Computed values

compound, space group, case, method, remark, specific surface energy [J/m²]
TiNbSi4, "C2/m, monoclinic", "(100) surface plane, 6.8 Å film", r2SCAN meta-GGA, -, 1.63
MgPtIn, "I4mm, tetragonal", "(100) surface plane, 5.2 Å film", r2SCAN meta-GGA, -, 1.26
monoclinic NiCo2Se4, -, "(001) surface plane, 15.8 Å film", PET-OMat-S (machine-learned potential), -, 1.03
Hf2Ga5, "P4/mbm, tetragonal", "(100) surface plane, 9.3 Å film", DFT-LDA, doubtful: it includes the strain energy of another functional's geometry, 1.73
Ni7GaAs2, "I4/mmm, tetragonal", "(100) surface plane, 3.6 Å film", BEEF-vdW, doubtful: it includes the strain energy of another functional's geometry, 1.52
Ti2TaNi, "P4/mmm, tetragonal", "(110) surface plane, 4.2 Å film", SOGGA, -, 2.31
TaW2Mo, "P4mm, tetragonal", "(110) surface plane, 4.5 Å film", DFT (PBEsol), -, 3.28
LiSb3O4Cl2, "Amm2, orthorhombic", "(110) surface plane, 5.6 Å film", DFT (PBEsol), doubtful: the cell's symmetry or starting geometry may have kept it from a lower structure, 0.48
GaAlGe, "F-43m, cubic", "(110) surface plane, 11.0 Å film", DFT (PBEsol), -, 0.73
PtZnIn, F-43m, "(110) surface, 6.5 Å film", PET-OMAD-S (machine-learned potential), -, 0.95
AgTeI, C2/m, "(010) surface, 4.2 Å film", SOGGA, doubtful: it includes the strain energy of another functional's geometry, 0.30
Fe2CoNi3, "P-3m1, trigonal", "(10-10) surface plane, 8.5 Å film", DFT-LDA, doubtful: it includes the strain energy of another functional's geometry, 2.96